Simulation summary

compound & symmetry & functional & mean atomic volume [Å^3/atom] \\
\hline
BaSrTi2S6 & P-6m2 & PBE & 23 \\